Simulation summary

Task: estimate the DFT (r2SCAN) result for La4Co3 in R-3m.
Answer: elastic constant C11 68.9 GPa, elastic constant C12 26.9 GPa, elastic constant C13 35.9 GPa, elastic constant C33 59.8 GPa, elastic constant C44 34.0 GPa and elastic constant C14 15.7 GPa